Computed values

Sr6MnO8 [Fm-3m, no. 225] by r2SCAN+U shifted to the HSE06 gap => refractive index in the long-wavelength limit 1.90, electronic dielectric constant 3.61, n(589 nm) 1.97, Abbe's number 18, direct optical absorption onset E_onset at 1 μm⁻¹ 3.62 eV, theoretical optical absorption onset relative to E_g 0.27 eV
orthorhombic NdMnO3 by r2SCAN+U shifted to the HSE06 gap => refractive index in the long-wavelength limit 2.31, electronic dielectric constant 5.35, n(589 nm) 2.52, optical anisotropy Δn in the long-wavelength limit 0.125, birefringence at a wavelength of 589 nm 0.239, direct optical absorption onset E_onset at 1 μm⁻¹ 2.49 eV
AgAsOF4 [P2_1/c, no. 14] by r2SCAN shifted to the HSE06 gap => refractive index in the long-wavelength limit 1.60, electronic dielectric constant 2.57, n(589 nm) 1.62, optical anisotropy Δn in the long-wavelength limit 0.024, birefringence at a wavelength of 589 nm 0.026, Abbe's number 49
Cs2PdRh2S4 [Fmmm, no. 69] by r2SCAN+rVV10 shifted to the HSE06 gap => refractive index in the long-wavelength limit 2.83, electronic dielectric constant 8.03, n(589 nm) 2.82, optical anisotropy Δn in the long-wavelength limit 0.849, birefringence at a wavelength of 589 nm 0.360, direct optical absorption onset E_onset at 1 μm⁻¹ 1.29 eV
LaInGeSe4 [P2_1, no. 4] by r2SCAN+rVV10 shifted to the HSE06 gap => refractive index in the long-wavelength limit 2.85, electronic dielectric constant 8.10, n(589 nm) 3.34, optical anisotropy Δn in the long-wavelength limit 0.210, birefringence at a wavelength of 589 nm 0.539, direct optical absorption onset E_onset at 1 μm⁻¹ 1.92 eV
ordered Rb0.5Li0.5BeBr3 [R-3, no. 148] by r2SCAN+rVV10 shifted to the HSE06 gap => refractive index in the long-wavelength limit 1.68, electronic dielectric constant 2.82, n(589 nm) 1.71, optical anisotropy Δn in the long-wavelength limit 0.089, birefringence at a wavelength of 589 nm 0.095, Abbe's number 39
RaBeH4 [Ama2] by r2SCAN shifted to the HSE06 gap => refractive index in the long-wavelength limit 1.81, electronic dielectric constant 3.27, n(589 nm) 1.85, optical anisotropy Δn in the long-wavelength limit 0.030, birefringence at a wavelength of 589 nm 0.032, Abbe's number 27
YCmV2O8 [I-4m2] by r2SCAN shifted to the HSE06 gap => refractive index in the long-wavelength limit 2.04, electronic dielectric constant 4.15, n(589 nm) 2.09, optical anisotropy Δn in the long-wavelength limit 0.150, birefringence at a wavelength of 589 nm 0.161, Abbe's number 29
SrSnSe2 [Pmn21] by r2SCAN+rVV10 shifted to the HSE06 gap => refractive index in the long-wavelength limit 3.37, electronic dielectric constant 11.3, n(589 nm) 3.98, optical anisotropy Δn in the long-wavelength limit 0.716, birefringence at a wavelength of 589 nm 0.977, direct optical absorption onset E_onset at 1 μm⁻¹ 1.00 eV
RbMg(NH)(NH2) [Pnma, no. 62] by r2SCAN+rVV10 shifted to the HSE06 gap => refractive index in the long-wavelength limit 1.72, electronic dielectric constant 2.95, n(589 nm) 1.76, optical anisotropy Δn in the long-wavelength limit 0.042, birefringence at a wavelength of 589 nm 0.059, Abbe's number 24
YAgO2 [R-3m] by r2SCAN shifted to the HSE06 gap => refractive index in the long-wavelength limit 2.08, electronic dielectric constant 4.34, n(589 nm) 2.16, optical anisotropy Δn in the long-wavelength limit 0.073, birefringence at a wavelength of 589 nm 0.099, Abbe's number 19
C16H24CdN8O8 [P-1, no. 2] by r2SCAN+rVV10 shifted to the HSE06 gap => refractive index in the long-wavelength limit 1.72, electronic dielectric constant 2.96, n(589 nm) 1.77, optical anisotropy Δn in the long-wavelength limit 0.428, birefringence at a wavelength of 589 nm 0.508, Abbe's number 19
BaU2S5 [P2_1/c, no. 14] by r2SCAN shifted to the HSE06 gap => refractive index in the long-wavelength limit 2.73, electronic dielectric constant 7.48, n(589 nm) 3.04, optical anisotropy Δn in the long-wavelength limit 0.156, birefringence at a wavelength of 589 nm 0.252, direct optical absorption onset E_onset at 1 μm⁻¹ 1.82 eV
Rb2VO3 [Cmcm, no. 63] by r2SCAN+U shifted to the HSE06 gap => refractive index in the long-wavelength limit 1.82, electronic dielectric constant 3.33, n(589 nm) 1.86, optical anisotropy Δn in the long-wavelength limit 0.101, birefringence at a wavelength of 589 nm 0.128, Abbe's number 27
Tl3BS4 [C2, no. 5] by r2SCAN+rVV10 shifted to the HSE06 gap => refractive index in the long-wavelength limit 2.86, electronic dielectric constant 8.16, n(589 nm) 3.39, optical anisotropy Δn in the long-wavelength limit 0.330, birefringence at a wavelength of 589 nm 0.321, direct optical absorption onset E_onset at 1 μm⁻¹ 2.28 eV
Cu2Mn3Ti(PO4)6 [P1, no. 1] by r2SCAN+U shifted to the HSE06 gap => refractive index in the long-wavelength limit 1.91, electronic dielectric constant 3.65, n(589 nm) 2.04, optical anisotropy Δn in the long-wavelength limit 0.107, birefringence at a wavelength of 589 nm 0.132, direct optical absorption onset E_onset at 1 μm⁻¹ 2.25 eV
Rb2RuBr2F4 [P-1, no. 2] by r2SCAN shifted to the HSE06 gap => refractive index in the long-wavelength limit 1.72, electronic dielectric constant 2.97, n(589 nm) 1.80, optical anisotropy Δn in the long-wavelength limit 0.309, birefringence at a wavelength of 589 nm 0.392, direct optical absorption onset E_onset at 1 μm⁻¹ 2.21 eV
Lu(CO3)(OH) [P2_12_12_1, no. 19] by r2SCAN shifted to the HSE06 gap => refractive index in the long-wavelength limit 1.75, electronic dielectric constant 3.06, n(589 nm) 1.77, optical anisotropy Δn in the long-wavelength limit 0.059, birefringence at a wavelength of 589 nm 0.062, Abbe's number 66
GdAgTe2 [P-42_1m, no. 113] by r2SCAN+rVV10 shifted to the HSE06 gap => refractive index in the long-wavelength limit 3.08, electronic dielectric constant 9.46, n(589 nm) 3.89, optical anisotropy Δn in the long-wavelength limit 0.092, birefringence at a wavelength of 589 nm 0.110, direct optical absorption onset E_onset at 1 μm⁻¹ 1.90 eV
KAuTe [Pmma] by r2SCAN+rVV10 shifted to the HSE06 gap => refractive index in the long-wavelength limit 2.73, electronic dielectric constant 7.44, n(589 nm) 3.28, optical anisotropy Δn in the long-wavelength limit 1.108, birefringence at a wavelength of 589 nm 2.158, direct optical absorption onset E_onset at 1 μm⁻¹ 1.76 eV
ordered Cs1.5Rb0.5AuP [Pm, no. 6] by r2SCAN+rVV10 shifted to the HSE06 gap => refractive index in the long-wavelength limit 2.60, electronic dielectric constant 6.78, n(589 nm) 3.22, optical anisotropy Δn in the long-wavelength limit 0.467, birefringence at a wavelength of 589 nm 1.242, direct optical absorption onset E_onset at 1 μm⁻¹ 1.53 eV
Sr3LuIrO6 [R-3c, no. 167] by r2SCAN shifted to the HSE06 gap => refractive index in the long-wavelength limit 2.08, electronic dielectric constant 4.34, n(589 nm) 2.14, optical anisotropy Δn in the long-wavelength limit 0.136, birefringence at a wavelength of 589 nm 0.158, Abbe's number 26
RbCuMoBr6 [C2, no. 5] by r2SCAN+U+rVV10 shifted to the HSE06 gap => refractive index in the long-wavelength limit 1.97, electronic dielectric constant 3.89, n(589 nm) 1.90, optical anisotropy Δn in the long-wavelength limit 0.191, birefringence at a wavelength of 589 nm 0.410, direct optical absorption onset E_onset at 1 μm⁻¹ 1.70 eV
AgInSiSe4 [I-4, no. 82] by r2SCAN+rVV10 shifted to the HSE06 gap => refractive index in the long-wavelength limit 2.65, electronic dielectric constant 7.00, n(589 nm) 2.90, optical anisotropy Δn in the long-wavelength limit 0.055, birefringence at a wavelength of 589 nm 0.038, direct optical absorption onset E_onset at 1 μm⁻¹ 2.42 eV